According to r2SCAN+rVV10, As2 Ge2 Mg1 S2 (P$\bar{3}$m1, #164) has an energy of formation of -0.60 eV per atom.
According to r2SCAN meta-GGA, Mg1 Pt2 Sr2 (Immm, #71) has an energy of formation of -0.83 eV per atom.